A (311) slab of L12 FePd3 (3.5 Å thick layer) was studied in HSE (remark: doubtful: the cells may be in different spin or electronic states, so their differences needn't come from the stated change), where its density of states within about 0.2 eV of the Fermi energy equals 0.360 states/eV per atom, its spin polarisation in the vicinity of the Fermi level equals -25.24 % and its maximum atom-resolved spin moment equals 3.727 Bohr magnetons.
The (10-10) surface of Nb2C (P-3m1) (13.5 Å film) was studied in DFT-LDA, where its density of states within about 0.2 eV of the Fermi energy equals 0.672 states/eV per atom.
Within r²SCAN+D3(BJ), a (100) slab of Mg5Sb (Cmmm, No. 65) (8.9 Å thick layer) (remark: doubtful: the k-mesh, or the interpolation on it, may be too coarse) is found to have a density of states within about 0.2 eV of the Fermi energy of 0.388 states/eV per atom.
Within AM05, ordered Nb2W2.5Mo0.5 (P4/mmm, No. 123) is found to have a density of states within about 0.2 eV of the Fermi energy of 0.506 states/eV per atom.